DFT results

RPBE gives one Mo adatom on strained Ta(110) (εxx = εyy = +3%) (remark: not checked against measurements) a ΔE_hop, easy direction of 0.708 eV. r2SCAN+rVV10 predicts that a single Mo adatom on W(110) with Ge in a quarter of its top layer (remark: not checked against measurements; the adatom is metastable, as it's lower once it enters or rearranges the surface; the added element's arrangement is assumed) has a ΔE_hop, easy direction of 0.869 eV and an exchange diffusion barrier with a surface atom of 0.285 eV.